α-quartz SiO2, S substituting for O neighboring interstitial O, charge -2, atom: S with 1 Si at 1.97 Å, part of the defect; r2SCAN; ground-state q_Bader(S): -1.36 e
NiAl (space group Pm-3m), S trapped at a vacancy of Al, S next to 8 Ni and 6 Al; r2SCAN; partial charge on sulfur from Bader analysis: -0.75 e; volume of the S atom's Bader basin: 14.8 Å3